DFT results

Crystal & Space group & System & Functional & Remark & Result \\
\hline
SrSb4O6Br2 & I4/mmm & +1.5% (001) biaxial strain, out-of-plane dimension fixed & HSE06+D3 & - & calculated Eg^dir 1.418 eV; ΔE vs. the undeformed cell 5.078 meV atom⁻¹; ⟨σ∥⟩ (tension positive) 3.127 GPa \\
Hf3Te2 & I4/mmm & +1.2% biaxial strain in the (001) plane & HSE06+D3(BJ) & - & V/N 23 Å³/atom \\
Rb2FeO4 & Cmcm & collinear AFM, moments changing sign from one (001) plane to the next & GGA-PBEsol & - & V/N 20 Å³/atom \\
Zr4CrN5 & R-3m & - & PET-OMat-S (machine-learned potential) & - & K0 232 GPa \\
CdGa4S7 & C2/c & - & B3PW91 & - & calculated Eg^dir 2.406 eV \\
FePdAs & P4/nmm & with the lattice vectors of FePdP & HSE & - & magnetic moment 0.5 μB/atom \\
D022 NbNi3 & - & +2% uniaxial deformation along [001] & r²SCAN & - & average lateral strain -0.645 % \\
In2Si2O7 & P21/c & - & HSE & doubtful: it includes the strain energy of another functional's geometry & formation energy -2.4 eV atom⁻¹ \\